Calculated properties

Calculations on Er3Ni7B2 (P63/mmc) with DFT (r2SCAN) yield a volume-specific absorption cross-section σ$_{abs}$/V of a small sphere in H₂O (400–700 nm) of 16 μm²/μm³ and a volume-specific absorption cross-section σ$_{abs}$/V of a small sphere in H₂O (700–1350 nm) of 4.2 μm²/μm³. Calculations on Cr$_3$Mn$_5$ intermetallic (No. 65) with DFT (r2SCAN) yield a volume-specific absorption cross-section σ$_{abs}$/V of a small sphere in H₂O (400–700 nm) of 13 μm²/μm³ and a volume-specific absorption cross-section σ$_{abs}$/V of a small sphere in H₂O (700–1350 nm) of 12 μm²/μm³. With DFT (r2SCAN), we obtain for TiAgAuZn intermetallic (No. 216) a volume-specific absorption cross-section σ$_{abs}$/V of a small sphere in H₂O (400–700 nm) of 15 μm²/μm³ and a volume-specific absorption cross-section σ$_{abs}$/V of a small sphere in H₂O (700–1350 nm) of 6.6 μm²/μm³. With DFT (r2SCAN), we obtain for TiMoGa$_6$ intermetallic (No. 123) a volume-specific absorption cross-section σ$_{abs}$/V of a small sphere in H₂O (400–700 nm) of 6.8 μm²/μm³ and a volume-specific absorption cross-section σ$_{abs}$/V of a small sphere in H₂O (700–1350 nm) of 2.3 μm²/μm³. With DFT (r2SCAN), we obtain for Ba$_3$Ag$_3$In intermetallic (No. 63) a volume-specific absorption cross-section σ$_{abs}$/V of a small sphere in H₂O (400–700 nm) of 36 μm²/μm³ and a volume-specific absorption cross-section σ$_{abs}$/V of a small sphere in H₂O (700–1350 nm) of 6.2 μm²/μm³. With DFT (r2SCAN), we obtain for MnRhAl$_2$ intermetallic (No. 123) a volume-specific absorption cross-section σ$_{abs}$/V of a small sphere in H₂O (400–700 nm) of 19 μm²/μm³ and a volume-specific absorption cross-section σ$_{abs}$/V of a small sphere in H₂O (700–1350 nm) of 6.9 μm²/μm³. Calculations on Ca$_2$RhPtN (calcium rhodium platinum nitride) (No. 123) with DFT (r2SCAN) yield a volume-specific absorption cross-section σ$_{abs}$/V of a small sphere in H₂O (400–700 nm) of 27 μm²/μm³ and a volume-specific absorption cross-section σ$_{abs}$/V of a small sphere in H₂O (700–1350 nm) of 5.1 μm²/μm³. Calculations on LaMg$_7$Ag$_5$ intermetallic (No. 44) with DFT (r2SCAN) yield a volume-specific absorption cross-section σ$_{abs}$/V of a small sphere in H₂O (400–700 nm) of 25 μm²/μm³ and a volume-specific absorption cross-section σ$_{abs}$/V of a small sphere in H₂O (700–1350 nm) of 3.0 μm²/μm³. With DFT (r2SCAN), we obtain for Cu8Ga2Al (C2/m) a volume-specific absorption cross-section σ$_{abs}$/V of a small sphere in H₂O (400–700 nm) of 20 μm²/μm³ and a volume-specific absorption cross-section σ$_{abs}$/V of a small sphere in H₂O (700–1350 nm) of 2.0 μm²/μm³. Calculations on MnPt6In (Fm-3m) with DFT (r2SCAN) yield a volume-specific absorption cross-section σ$_{abs}$/V of a small sphere in H₂O (400–700 nm) of 12 μm²/μm³ and a volume-specific absorption cross-section σ$_{abs}$/V of a small sphere in H₂O (700–1350 nm) of 4.2 μm²/μm³. With r²SCAN+rVV10, we obtain for Y$_8$SiTe$_3$Se$_3$ (No. 166) a volume-specific absorption cross-section σ$_{abs}$/V of a small sphere in H₂O (400–700 nm) of 25 μm²/μm³ and a volume-specific absorption cross-section σ$_{abs}$/V of a small sphere in H₂O (700–1350 nm) of 12 μm²/μm³. With r²SCAN+rVV10, we obtain for Sr$_2$Ag$_4$Sb$_3$As (No. 115) a volume-specific absorption cross-section σ$_{abs}$/V of a small sphere in H₂O (400–700 nm) of 14 μm²/μm³ and a volume-specific absorption cross-section σ$_{abs}$/V of a small sphere in H₂O (700–1350 nm) of 10 μm²/μm³. With DFT (r2SCAN), we obtain for YRhInGa$_4$ intermetallic (No. 123) a volume-specific absorption cross-section σ$_{abs}$/V of a small sphere in H₂O (400–700 nm) of 13 μm²/μm³ and a volume-specific absorption cross-section σ$_{abs}$/V of a small sphere in H₂O (700–1350 nm) of 5.5 μm²/μm³. With DFT (r2SCAN), we obtain for CaIrSiN (No. 129) a volume-specific absorption cross-section σ$_{abs}$/V of a small sphere in H₂O (400–700 nm) of 19 μm²/μm³ and a volume-specific absorption cross-section σ$_{abs}$/V of a small sphere in H₂O (700–1350 nm) of 6.1 μm²/μm³. Calculations on Sr$_2$CaN (strontium calcium nitride) (No. 71) with r²SCAN+rVV10 yield a volume-specific absorption cross-section σ$_{abs}$/V of a small sphere in H₂O (400–700 nm) of 22 μm²/μm³ and a volume-specific absorption cross-section σ$_{abs}$/V of a small sphere in H₂O (700–1350 nm) of 20 μm²/μm³. Calculations on Sc$_4$Sb$_2$O (No. 139) with DFT (r2SCAN) yield a volume-specific absorption cross-section σ$_{abs}$/V of a small sphere in H₂O (400–700 nm) of 15 μm²/μm³ and a volume-specific absorption cross-section σ$_{abs}$/V of a small sphere in H₂O (700–1350 nm) of 10 μm²/μm³.